Task: estimate the rev-vdW-DF2 result for Al(CH3)F2 adsorbed on Rh(100) (remark: some starts fell apart, so it may be short-lived).
Answer: shortest bond from adsorbate Al to surface Rh 2.53 Å, shortest bond from adsorbate F to surface Rh 2.32 Å, Al-C bond length within the adsorbate 1.96 Å, C-H bond length within the adsorbate 1.10 Å and Al-F bond length within the adsorbate 1.74 Å

Q: What does LAK with a full core hole on r2SCAN geometries give for an O atom (neighbours Ga at 1.89 Å (which has 4 O), Ga at 1.90 Å (4 O), Zn at 1.97 Å (4 O)) in a-GaZnO (Ga:Zn = 1:2) (quenched sample no. 5, free of defects, convolved with a 1 eV broadening function, energies calibrated on the observed peak of ZnO) (remark: not checked against measurements; a learned potential made the glass)?
A: The peak cross-section of the O K-edge absorption (1st of 2 peaks) is 1.16 Mb and the peak cross-section of the O K-edge absorption (2nd of 2 peaks) is 0.48 Mb.

Q: What does r2SCAN give for an O atom (bonded to 1 In and 2 Ga; 2.80 Å from the defect) at interstitial H (charge -1; as a hydroxyl; nearest metals Zn at 2.4 Å, Zn at 2.4 Å, Ga at 2.6 Å, In at 2.7 Å and Ga at 3.0 Å) in amorphous In-Ga-Zn oxide (In:Ga:Zn = 1:3:6) (remark: such values missed their lab check; a learned potential made the glass; metals trap two of the electrons, and in HSE06 such forms are almost never as stable as charge +1; includes a lasting rearrangement of the glass)?
A: The quadrupole coupling C_Q of ¹⁷O is 5.14 MHz and the field-gradient asymmetry η is 0.23.

Q: What does rev-vdW-DF2 give for the reaction Zr(CH3O)(MeCp)2(CH3)* → Zr(CH3O)(MeCp)2* + CH3* on Si-terminated ZrSi2(021) (axes c < a < b) (remark: this method puts whole depositions too far uphill)?
A: The reaction energy (each species adsorbed separately) is -1.16 eV.

Task: estimate the ωB97M-V//r2SCAN+rVV10 result for the ligand transfer F* + SiHCl(CH3)2 → Cl* + SiHF(CH3)2, which hands Cl to a top Al atom (originally bonded to 5 F) on α-AlF3(11-20) (1.39 nm² cell) (remark: r2SCAN+rVV10 missed its lab check on barriers; a lower path may exist; a more strongly bound state lies off this path; the ligand ends on another atom).
Answer: overall barrier (largest rise from any state to a later one, desorption included) 0.89 eV

Q: What does r2SCAN give for the B-F pair (B_Ga–Fᵢ) in GaN (charge 0, C1 but nearly Cs symmetry, local vibrational mode: the 7th highest of 7, in a phonon gap) (remark: its lab check passed, but had no case like this)?
A: The harmonic wavenumber is 374 cm-1, the harmonic wavenumber (¹⁰B in place of ¹¹B at the defect's B) is 375 cm-1 and the harmonic wavenumber (¹⁵N in place of ¹⁴N at an N 2.00 Å from the defect's F) is 370 cm-1.

Task: estimate the r2SCAN result for the Si-Si pair (Si on Ru's site) in Ru (P63/mmc) (96-site supercell) (remark: not checked against measurements; the interaction reaches far, so further shells and periodic images may matter; only an order of magnitude, with no vibrational entropy).
Answer: log10 of the equilibrium pairing constant (the pairs' concentration over the product of the lone atoms', all per host atom, in dilute solution at 100 °C) 2.1 and log10 of the equilibrium pairing constant (the pairs' concentration over the product of the lone atoms', all per host atom, in dilute solution at 400 °C) 1.6

Task: estimate the r2SCAN result for an O atom (bonded to 3 Ga; 3.44 Å from the defect) at an O vacancy (charge +2; the missing O was bonded to 3 Ga; nearest metals Ga at 1.9 Å, Ga at 2.4 Å, Ga at 2.7 Å, Ga at 3.0 Å and Ga at 3.2 Å) in amorphous-phase Ga₂O₃ (remark: not checked against measurements; a learned potential made the glass; without the cell's charged background, about 0.2 eV higher per unit of positive charge; with the core hole its sign may differ).
Answer: initial-state O 1s binding-energy shift (relative to its element's mean in the defect-free film) 0.21 eV and initial-state O 1s binding-energy shift (relative to the same atom without the defect) 0.43 eV

Q: What does HISS give for interstitial H in cubic BAs (F-43m) (net spin 1 μB at charge 0 and 0 μB at charge -1, in a metastable form at charge -1) (remark: such values missed their lab check)?
A: The vertical emission energy if radiative (electron capture at charge 0) is 0.19 eV, the vertical photoionization energy (electron release from charge -1) is 0.58 eV, the vertical emission energy if radiative (hole capture at charge -1) is 1.57 eV and the vertical photoionization energy (hole release from charge 0) is 1.96 eV.

Task: estimate the binary-encounter-Bethe (BEB) theory on G0W0 levels//ωB97X-D3(BJ) result for gaseous PCl2(OSiMe3) (name: dichloro(trimethylsiloxy)phosphine) (remark: not checked against measurements).
Answer: electron-impact ionization rate coefficient (Maxwellian electrons, kT = 2 eV) 4.5e-16 m³/s, electron-impact ionization rate coefficient (Maxwellian electrons, kT = 3 eV) 4.2e-15 m³/s, electron-impact ionization rate coefficient (Maxwellian electrons, kT = 5 eV) 3e-14 m³/s and electron-impact ionization rate coefficient (Maxwellian electrons, kT = 10 eV) 1.7e-13 m³/s

Task: estimate the r2SCAN result for a substitutional Re impurity at the Li site (ReLi) in ferroelectric NbLiO₃ (remark: the spin is unsure).
Answer: local moment on the Re atom (charge +5, in its PAW sphere) 0.77 μB, local moment on the Re atom (charge +4, in its PAW sphere) 1.57 μB, local moment on the Re atom (charge +3, in its PAW sphere) 2.37 μB and local moment on the Re atom (charge +2, in its PAW sphere) 1.77 μB

Q: What does optB88-vdW//rev-vdW-DF2 give for Si₃H₈ at Ni-terminated Ni₂Si(100) (δ phase, b < a < c axis convention) precovered by 13.4 Si per nm² (supercell area of 1.05 nm²) (remark: the same calculation in rev-vdW-DF2 missed its lab check on clean surfaces)?
A: The adsorption energy (negative if bound) is -0.72 eV.